Calculated properties

Hf2PtS3Se3, neutral S vacancy (site 1 of 3) in a sheet, 27-atom cell, from the pure elements
functional: PET-MAD-S 1.6 (machine-learned potential)
formation energy: 2.04 eV

C7NH3Se (P1, #1)
functional: rVV10
ω_max(Γ) of the simulation cell: 3120 cm^-1

Hf2SZr (Cmcm, #63)
functional: r2SCAN+SOC
volume: 19.0 A^3/atom

In2Se (C2/m, #12), (110)-oriented surface, t_film = 7.8 Å
functional: r2SCAN
vacuum work function: 4.59 eV

Al2CNb3 (P4_132, #213), (001)-oriented surface, t_film = 5.3 Å
functional: LDA
remark: doubtful: it includes the strain energy of another functional's geometry
γ_surf: 2.88 J/m²

MoP (P3m1, #156), F incorporated on the P sublattice, sublattice concentration 1/18
functional: HSE06
density of electronic states g(E) within roughly 0.4 eV on either side of the Fermi level: 0.327 states/eV per atom

BaGa3Pt (I4mm, #107), (100)-oriented surface, t_film = 13.4 Å
functional: PET-MAD-S 1.6 (machine-learned potential)
γ_surf: 0.83 J/m²

CrCo5, (100) film, about 7 Å thick ({110} on the underlying cubic axes), with Mn for the outermost Co
functional: PBEsol
remark: doubtful
density of electronic states g(E) within roughly 0.2 eV on either side of the Fermi level: 1.188 states/eV per atom
spin polarisation near the Fermi level: -22.50 %
maximum spin magnetic moment on a single atom: 3.165 Bohr magnetons

NbSn2S4Se2 (C2/m), sheet, 3 layers
functional: HISS
computed energy gap: 0.00 eV

BC4NbZr5 (C2/m, #12)
functional: r2SCAN+SOC
remark: doubtful: it includes the strain energy of another functional's geometry
formation energy referenced to the C2/m phases of Zr5NbC5 and Zr5NbB5: -26.10 meV per atom

C2Nb3P2Ti (P3m1, #156), S incorporated on the P sublattice (next to 3 Nb and 3 Ti), sublattice concentration 1/8
functional: SevenNet-0 (machine-learned potential)
substitutional energy: -0.49 eV

PbSe8Sn5 (C2/m, #12)
functional: HSE06
computed energy gap: 0.00 eV